Computed values

| Compound | System | Method | Remark | Result |
|---|---|---|---|---|
| non-crystalline In–Ga–Zn oxide with [In]:[Ga]:[Zn] = 1:4:1 | Ga atom (bonded to 4 O and 1 H; to 4 O without the defect; 1.75 Å from the defect) at interstitial H (charge -1; as H on metal; nearest metals Ga at 1.7 Å, Ga at 1.8 Å, Ga at 2.7 Å, Ga at 2.9 Å and Zn at 3.2 Å) | HSE06 on r2SCAN geometries | such values missed their lab check; a learned potential made the glass; usually not the lowest form at this charge | ⁷¹Ga NMR quadrupolar coupling parameter C_Q 9.9 MHz |
| non-crystalline Ga-Zn oxide of metal composition Ga:Zn = 5:1 | Ga atom (bonded to 4 O; 2.38 Å from the defect) at an O vacancy (charge +2; the missing O was bonded to 3 Ga; nearest metals Ga at 1.8 Å, Ga at 2.0 Å, Ga at 2.4 Å, Ga at 3.2 Å and Ga at 3.2 Å) | r²SCAN | such values missed their lab check; a learned potential made the glass; the sign means little, as η is near 1 | ⁷¹Ga NMR quadrupolar coupling parameter C_Q -14.6 MHz; quadrupolar asymmetry 0.97 |
| non-crystalline In-Ga oxide of metal composition In:Ga = 1:5 | Ga atom (bonded to 4 O; 3.62 Å from the defect) at interstitial H (charge -1; as a hydroxyl; nearest metals Ga at 2.3 Å, Ga at 2.8 Å, Ga at 2.8 Å, Ga at 2.8 Å and Ga at 3.2 Å) | HSE06 on r2SCAN geometries | such values missed their lab check; a learned potential made the glass; the structure isn't a minimum in HSE06; metals trap two of the electrons, and in HSE06 such forms are almost never as stable as charge +1; the sign means little, as η is near 1 | ⁷¹Ga NMR quadrupolar coupling parameter C_Q 26.9 MHz |
| non-crystalline Ga-Zn oxide of metal composition Ga:Zn = 2:1 | Ga atom (bonded to 4 O; 2.62 Å from the defect) at interstitial H (charge -1; as a hydroxyl; nearest metals Ga at 2.4 Å, Ga at 2.5 Å, Ga at 2.6 Å, Ga at 2.8 Å and Zn at 3.0 Å) | r²SCAN | such values missed their lab check; a learned potential made the glass; metals trap two of the electrons; includes a lasting rearrangement of the glass | ⁷¹Ga NMR quadrupolar coupling parameter C_Q -15.6 MHz; quadrupolar asymmetry 0.52 |